Simulation summary

| crystal | system | method | remark | lowest-energy charge state with the Fermi level at the GaN valence band edge [e] | stable charge state for the Fermi level at the GaN conduction band minimum [e] |
|---|---|---|---|---|---|
| an N dangling bond (backed by three Ga) near the interface of SiO2 on the polar faces of GaN | 1.1 Å into the GaN from interface 2, the N face, (000-1), of GaN against SiO2 | HISS | one site in one model; shallow levels aren't counted | 0.00 | -1 |